Simulation summary

crystal & system & theory & remark & activation barrier (from the adsorbed state) [eV] & transition-state energy (relative to the separated reactants) [eV] & reverse barrier (from the adsorbed products) [eV] & overall barrier (largest rise from any state to a later one, desorption included) [eV] \\
\hline
amorphous SiO2 with 4.1 F per nm² & etch step (*O)SiF3 + COF2(g) → *OCOF + SiF4(g) (COF2 breaking the last Si-O back bond; once the site has reacted with 1 HF), at the Si that starts bonded to F at 1.56, F at 1.57, F at 1.57 and O at 1.61 Å, whose 1.61 Å bond breaks, 1.45 nm² cell & HSE06-D3(BJ)//r²SCAN+rVV10 with a CCSD(T) cluster correction & r2SCAN+rVV10 missed its lab check on barriers; one patch of a glass that a learned potential made; one site of one small amorphous model; the surface is metastable, as it has a lower form & 1.56 & 1.36 & 2.07 & 1.56 \\